IrY3O(0 1 0) (space group Cmcm, #63)
functional: r²SCAN+rVV10
work function φ: 3.21 eV

Mo2Mg4O9 (space group P-3c1, #165), non-spin-polarized
functional: HSE06
mean atomic volume: 10.4 Å^3/atom

Ga9Ni2Y3 (space group Immm, #71)
functional: RPBE
OH adsorption energy (RPBE): -1.36 eV

TiFe6Ga6 (space group Immm)
functional: r2SCAN
mean atomic volume: 13.7 Å^3/atom